Simulation summary

## rhombohedral TiSn3O6 (space group R3, rhombohedral)
r²SCAN results
volume per atom: 16.9 A^3/atom

## LuScAl6 (space group Fm-3m), spin-orbit: if heavy
the Boltzmann equation for a metal (on r2SCAN's electron-phonon coupling, with PBEsol's spin-orbit correction) results
phonon-limited electrical resistivity at 300 K: 6.67 μΩ·cm
phonon-limited resistivity at 300 K along the most conductive direction (r2SCAN, with any spin-orbit correction): 6.67 μΩ·cm
r2SCAN electrical resistivity anisotropy ratio (max/min, including any SOC correction): 1.00
r2SCAN electron mean free path at 300 K, including any spin-orbit correction: 21.5 nm
electron Drude lifetime τD at T = 300 K from r2SCAN, with spin–orbit correction if any: 20.6 fs
line resistivity at 8 nm linewidth and 300 K (square cross-section, r2SCAN with any spin-orbit coupling correction): 27.0 μΩ·cm

## tetragonal CuFeSe2 (space group P-42m, tetragonal)
r²SCAN results
mass density: 5.36 g/cm3
signed distance to the hull of all other phases (positive above): -21 meV/atom
cohesive energy per atom: 3.79 eV/atom
experiment: CuFeSe2 (eskebornite, Pm-3m): density = 5.35 g/cm³ (directly measured)

## orthorhombic BeIrSbSe2 (space group Pca21, orthorhombic), wavelength: 430, thickness: 500, diameter: 20, bias: 1.2, gap: HSE06, bands: semilocal
AMSET (on r2SCAN's bands) results
electron drift mobility in the photodiode: 162.9 cm² V⁻¹ s⁻¹
photodiode hole mobility μh: 36.6 cm² V⁻¹ s⁻¹

## orthorhombic Na5NiO4 (space group Pbca, orthorhombic)
r2SCAN+U results
net spin moment: 0.00 μ_B/atom

## rhombohedral HfTaC2 (space group R-3m, rhombohedral)
G0W0@r2SCAN results
G0W0 electron lifetime at 2 eV: 10.6 fs
single-shot GW inelastic MFP of excited electrons at 2 eV: 8.5 nm
single-shot GW inelastic MFP of excited electrons at 5 eV: 1.9 nm
hot-hole lifetime at 2 eV (G0W0): 17.7 fs
hot-hole inelastic mean free path λh at 2 eV from one-shot GW: 13.0 nm

## Ge2Ta2O9 (space group R-3c), temperature: 300, grain: 20
HSE results
lattice thermal cond. κ_latt ∥ c (T = 300 K, HSE06, Boltzmann eq.): 9.66 W/m·K

## pyrochlore Lu2V2O7 (space group Fd-3m, cubic), temperature: 300
Boltzmann equation in the hybrid HSE06 results
phonon ⟨Γ/ω⟩ at 300 K (HSE06, BTE): 17.58 %

## trigonal ordered Rb0.75K0.25BaTiNbO6 (space group P3m1, trigonal)
r²SCAN results
net spin moment: 0.00 μ_B/atom

## tetragonal SrPt2B2C (space group I4/mmm, tetragonal)
r²SCAN results
α²F-weighted log-average phonon energy from r2SCAN: 26.9 meV
electron–phonon coupling constant times mean square phonon energy in r2SCAN: 496 meV²

## hexagonal Rh3SnGe2 (space group P-62m, hexagonal)
r²SCAN results
volume per atom: 17.2 A^3/atom

## monoclinic K2NaAgAl4S8 (space group P21/c, monoclinic)
Boltzmann equation in r2SCAN+rVV10 results
off-diagonal share of the phonon thermal conductivity at 300 K (r2SCAN including dispersion interactions): 53 %
lattice thermal conductivity anisotropy ratio κ_max/κ_min at 300 K (BTE, r2SCAN): 1.33
κ_lat along the lowest-conductivity axis (T = 300 K, BTE, r²SCAN): 0.66 W/m·K
mean relative phonon linewidth at 300 K (dispersion-corrected r2SCAN): 4.4 %
Tr(κL)/3 at 300 K from DFT (r2SCAN) and the Boltzmann transport equation: 0.77 W/m·K

## monoclinic ZnRuS4 (space group P21/c, monoclinic), (100) surface
r²SCAN results
specific surface energy: 0.67 J/m²

## rhombohedral Sr2CuSi (space group R3m, rhombohedral)
r2SCAN+rVV10 results
volume per atom: 31.4 A^3/atom

## orthorhombic Ba2Gd2Cu2Ti2O11 (space group Pmc21, orthorhombic)
a learned potential, harmonic, on a structure that the potential relaxed and DFT didn't results
wavenumber of the lowest-lying q = 0 optical phonon computed with an ML potential (negative for an unstable mode): 59 cm⁻¹
ML-potential frequency of the top Gamma-point phonon excluding the LO shift: 791 cm⁻¹
lowest phonon frequency at cell-doubling wavevectors from a machine-learning potential (negative if imaginary): 31 cm⁻¹
MLIP minimum phonon frequency ω_min (negative if imaginary, otherwise 0): 0 cm⁻¹
MLIP maximum phonon frequency: 804 cm⁻¹
MLIP-predicted mean phonon wavenumber: 318 cm⁻¹

## Tl2BaSnTe4 (space group I-42d)
r2SCAN+rVV10 results
calculated band gap Eg: 0.00 eV